| Compound | System | Theory | Remark | Reaction energy of polarization switching, E_final − E_initial, without dopant rearrangement [meV per formula unit] | Switched charge density along c divided by two (Ps) [μC cm⁻²] |
|---|---|---|---|---|---|
| ZrO2 (polar orthorhombic, No. 29) doped with In and Nb on 6.25% and 6.25% of the cation sites respectively | zero stress, single Zr28In2Nb2O64 SQS cell, homogeneous polarization switching with polar and spacer layers interchanged | r2SCAN+rVV10 | not checked against measurements | 1.4 | 53.6 |
| HfO2 (polar orthorhombic, No. 29) doped with Lu and Ta on 12.5% and 12.5% of the cation sites respectively | zero stress, single Hf24Lu4Ta4O64 SQS cell, homogeneous polarization switching with polar and spacer layers interchanged | r2SCAN | not checked against measurements | -4.9 | 51.5 |
| Ta- and N-doped o-Hf0.5Zr0.5O2 (Pca2₁), Ta on 3.12% of cation sites and N on 1.56% of anion sites | zero stress, single Zr16Hf15TaO63N SQS cell, homogeneous polarization switching with polar and spacer layers interchanged | r2SCAN+rVV10 | not checked against measurements | 6.1 | 54.0 |
| polar orthorhombic (Pca21) HfO2 with uncompensated vacancies on 1.56% of the O sites | stress-free, Hf32O63 cell, uniform polarization reversal with the polar and spacer layers swapping roles | PBEsol | not checked against measurements | 7.7 | 55.0 |